DFT results

[optPBE-vdW] BaWN3 (P1), C on the N site (site 6 of 6), 16.7% C substitution: net spin magnetic moment per cell = 0.926 μ_B, maximum atom-resolved spin moment = 0.128 μ_B
[r²SCAN] CsNa2TaS4 (1 0 0) surface (I-42m), 7.2 Å slab: CBM depth below vacuum = 2.98 eV